DFT results

Task: estimate the RPBE result for a single W adatom on Ag_1ML/W(110) (pseudomorphic) (remark: the same calculation in r2SCAN+rVV10 missed its lab check on metal adatoms; the clean slab's structure differs between functionals; the added element's arrangement is assumed).
Answer: ΔE_ads from the free atom (negative = exothermic) -2.333 eV

Task: estimate the GGA-PBEsol result for a single Al adatom on Si(100)-(2×1), with one H on each dimer atom (remark: the same calculation in r2SCAN+rVV10 missed its lab check on metal adatoms).
Answer: ΔE_ads from the free atom (negative = exothermic) -1.775 eV

Task: estimate the GGA-PBEsol result for a single adatom of Ru on Cu(111) with one quarter of its top-layer sites taken by Si (remark: the same calculation in r2SCAN+rVV10 missed its lab check on metal adatoms; functionals disagree on its spin; the added element's arrangement is assumed).
Answer: ΔE_ads from the free atom (negative = exothermic) -5.037 eV

Task: estimate the RPBE result for a single W adatom on one layer of pseudomorphic W on Ru(0001) (remark: the same calculation in r2SCAN+rVV10 missed its lab check on metal adatoms; the added element's arrangement is assumed).
Answer: ΔE_ads from the free atom (negative = exothermic) -6.437 eV